Sn3CdS4 (Pm-3m) was studied in BLYP, where its mean density of states in a window of roughly ±0.4 eV centred on E$_{F}$ equals 0.158 states/eV per atom.

Neutral Ga on the As site ($\mathrm{Ga_{As}}$) (site 3 of 5) in Ga$_{7}$PAs$_{5}$Sb (#8) (vs. pure elements, 42 atoms/cell) was studied in DFT-PBEsol (remark: doubtful), where its E$_{form}$ equals 1.80 eV.